Crystal; Symmetry; Functional; Result
Zn2NiSr; R-3m; r²SCAN; "bare Drude plasma energy 5.25 eV; smallest principal value of unscreened ħω_p 2.51 eV; first (lowest) plasmon energy 10.96 eV; negative of the ratio of the real to the imaginary part of the permittivity at 633 nm 0.37; absorptance averaged over the solar spectrum in the opaque limit 36 %; visible transmittance T_vis at a film thickness of 10 nm 36 %"
Zn4YSr3; P4/mmm; r²SCAN; "bare Drude plasma energy 3.81 eV; smallest principal value of unscreened ħω_p 1.89 eV; first (lowest) plasmon energy 11.29 eV; negative of the ratio of the real to the imaginary part of the permittivity at 633 nm 0.47; absorptance averaged over the solar spectrum in the opaque limit 36 %; visible transmittance T_vis at a film thickness of 10 nm 36 %"
ReAl6; Cmcm; r²SCAN; "bare Drude plasma energy 3.21 eV; smallest principal value of unscreened ħω_p 2.44 eV; first (lowest) plasmon energy 18.42 eV; absorptance averaged over the solar spectrum in the opaque limit 45 %; visible transmittance T_vis at a film thickness of 10 nm 16 %; energy width ΔE of the hyperbolic window 0.00 eV"
Ga4InPt3Y2; P-4m2; r²SCAN; "bare Drude plasma energy 4.97 eV; smallest principal value of unscreened ħω_p 3.00 eV; first (lowest) plasmon energy 14.53 eV; negative of the ratio of the real to the imaginary part of the permittivity at 633 nm 0.26; absorptance averaged over the solar spectrum in the opaque limit 39 %; visible transmittance T_vis at a film thickness of 10 nm 34 %"
Pd20Er3P6; Fm-3m; r²SCAN; "bare Drude plasma energy 2.82 eV; first (lowest) plasmon energy 16.75 eV; negative of the ratio of the real to the imaginary part of the permittivity at 633 nm 0.17; absorptance averaged over the solar spectrum in the opaque limit 45 %; visible transmittance T_vis at a film thickness of 10 nm 35 %; mean imaginary part of the interband dielectric function from 800 to 2500 nm 37"
Al2PdIr; Fm-3m; r²SCAN; "bare Drude plasma energy 7.28 eV; first (lowest) plasmon energy 20.03 eV; negative of the ratio of the real to the imaginary part of the permittivity at 633 nm 1.0; absorptance averaged over the solar spectrum in the opaque limit 32 %; visible transmittance T_vis at a film thickness of 10 nm 52 %; mean imaginary part of the interband dielectric function from 800 to 2500 nm 17"
AlNb; P4/mmm; r²SCAN; "bare Drude plasma energy 6.06 eV; smallest principal value of unscreened ħω_p 5.62 eV; first (lowest) plasmon energy 16.63 eV; negative of the ratio of the real to the imaginary part of the permittivity at 633 nm 0.29; absorptance averaged over the solar spectrum in the opaque limit 36 %; visible transmittance T_vis at a film thickness of 10 nm 28 %"
FeMn2Si; F-43m; r²SCAN; "bare Drude plasma energy 1.69 eV; first (lowest) plasmon energy 20.49 eV; absorptance averaged over the solar spectrum in the opaque limit 46 %; visible transmittance T_vis at a film thickness of 10 nm 16 %; mean imaginary part of the interband dielectric function from 800 to 2500 nm 26"
Y3ScTe4; Cmmm; r²SCAN+rVV10; "bare Drude plasma energy 5.21 eV; first (lowest) plasmon energy 16.10 eV; negative of the ratio of the real to the imaginary part of the permittivity at 633 nm 0.69; absorptance averaged over the solar spectrum in the opaque limit 44 %; visible transmittance T_vis at a film thickness of 10 nm 78 %; energy width ΔE of the hyperbolic window 0.00 eV"
InRuLa; C2/m; r²SCAN; "bare Drude plasma energy 2.90 eV; smallest principal value of unscreened ħω_p 1.96 eV; first (lowest) plasmon energy 11.41 eV; absorptance averaged over the solar spectrum in the opaque limit 47 %; visible transmittance T_vis at a film thickness of 10 nm 27 %; energy width ΔE of the hyperbolic window 0.00 eV"
Al6NiGe2; P-62m; r²SCAN; "bare Drude plasma energy 5.69 eV; smallest principal value of unscreened ħω_p 4.97 eV; first (lowest) plasmon energy 16.87 eV; absorptance averaged over the solar spectrum in the opaque limit 32 %; visible transmittance T_vis at a film thickness of 10 nm 9 %; energy width ΔE of the hyperbolic window 0.00 eV"
Ti5InBi2; I4/mcm; r²SCAN; "bare Drude plasma energy 2.11 eV; smallest principal value of unscreened ħω_p 1.43 eV; first (lowest) plasmon energy 16.47 eV; absorptance averaged over the solar spectrum in the opaque limit 48 %; visible transmittance T_vis at a film thickness of 10 nm 31 %; energy width ΔE of the hyperbolic window 0.00 eV"
Al2MgLa2; Cmmm; r²SCAN; "bare Drude plasma energy 3.01 eV; smallest principal value of unscreened ħω_p 2.67 eV; first (lowest) plasmon energy 12.24 eV; negative of the ratio of the real to the imaginary part of the permittivity at 633 nm 0.11; absorptance averaged over the solar spectrum in the opaque limit 43 %; visible transmittance T_vis at a film thickness of 10 nm 23 %"
Sn3Ni12W; P4/mmm; r²SCAN; "bare Drude plasma energy 2.28 eV; smallest principal value of unscreened ħω_p 1.45 eV; first (lowest) plasmon energy 16.69 eV; negative of the ratio of the real to the imaginary part of the permittivity at 633 nm 0.37; absorptance averaged over the solar spectrum in the opaque limit 37 %; visible transmittance T_vis at a film thickness of 10 nm 20 %"
V6MnFe; Pm-3; r²SCAN; "bare Drude plasma energy 3.52 eV; first (lowest) plasmon energy 11.19 eV; negative of the ratio of the real to the imaginary part of the permittivity at 633 nm 0.25; absorptance averaged over the solar spectrum in the opaque limit 34 %; visible transmittance T_vis at a film thickness of 10 nm 14 %; mean imaginary part of the interband dielectric function from 800 to 2500 nm 66"
Al3Ni4La2; Cmce; r²SCAN; "bare Drude plasma energy 2.56 eV; smallest principal value of unscreened ħω_p 2.06 eV; first (lowest) plasmon energy 13.77 eV; negative of the ratio of the real to the imaginary part of the permittivity at 633 nm 0.03; absorptance averaged over the solar spectrum in the opaque limit 42 %; visible transmittance T_vis at a film thickness of 10 nm 23 %"
Zn7Ag3; C2/m; r²SCAN; "bare Drude plasma energy 8.82 eV; smallest principal value of unscreened ħω_p 8.47 eV; first (lowest) plasmon energy 10.79 eV; negative of the ratio of the real to the imaginary part of the permittivity at 633 nm 1.1; absorptance averaged over the solar spectrum in the opaque limit 19 %; visible transmittance T_vis at a film thickness of 10 nm 19 %"
Na3B20; Cmmm; r²SCAN; "bare Drude plasma energy 3.02 eV; smallest principal value of unscreened ħω_p 2.15 eV; first (lowest) plasmon energy 1.70 eV; spectral width of the transmission window above the plasmon 1.51 eV; absorptance averaged over the solar spectrum in the opaque limit 70 %; visible transmittance T_vis at a film thickness of 10 nm 91 %"
Zn2AgY; Fm-3m; r²SCAN; "bare Drude plasma energy 4.84 eV; first (lowest) plasmon energy 12.46 eV; negative of the ratio of the real to the imaginary part of the permittivity at 633 nm 0.48; absorptance averaged over the solar spectrum in the opaque limit 43 %; visible transmittance T_vis at a film thickness of 10 nm 39 %; mean imaginary part of the interband dielectric function from 800 to 2500 nm 26"
Ag5LaCa4; P4/mmm; r²SCAN; "bare Drude plasma energy 4.57 eV; smallest principal value of unscreened ħω_p 3.91 eV; first (lowest) plasmon energy 10.22 eV; negative of the ratio of the real to the imaginary part of the permittivity at 633 nm 0.68; absorptance averaged over the solar spectrum in the opaque limit 31 %; visible transmittance T_vis at a film thickness of 10 nm 45 %"
Ga2AgY2; C2/m; r²SCAN; "bare Drude plasma energy 2.78 eV; smallest principal value of unscreened ħω_p 2.09 eV; first (lowest) plasmon energy 13.12 eV; negative of the ratio of the real to the imaginary part of the permittivity at 633 nm 0.30; absorptance averaged over the solar spectrum in the opaque limit 45 %; visible transmittance T_vis at a film thickness of 10 nm 38 %"
NaRbN4; I4_1/amd; r²SCAN; "bare Drude plasma energy 2.00 eV; smallest principal value of unscreened ħω_p 1.11 eV; first (lowest) plasmon energy 2.34 eV; spectral width of the transmission window above the plasmon 5.04 eV; negative of the ratio of the real to the imaginary part of the permittivity at 633 nm 6.2; absorptance averaged over the solar spectrum in the opaque limit 41 %"
In3Sb2; P-3m1; r²SCAN+rVV10; "bare Drude plasma energy 4.36 eV; smallest principal value of unscreened ħω_p 3.51 eV; first (lowest) plasmon energy 12.58 eV; negative of the ratio of the real to the imaginary part of the permittivity at 633 nm 0.25; absorptance averaged over the solar spectrum in the opaque limit 36 %; visible transmittance T_vis at a film thickness of 10 nm 13 %"
Sn4Ag3MgCa2; P-4m2; r²SCAN; "bare Drude plasma energy 4.48 eV; smallest principal value of unscreened ħω_p 1.90 eV; first (lowest) plasmon energy 11.82 eV; absorptance averaged over the solar spectrum in the opaque limit 41 %; visible transmittance T_vis at a film thickness of 10 nm 28 %; energy width ΔE of the hyperbolic window 0.00 eV"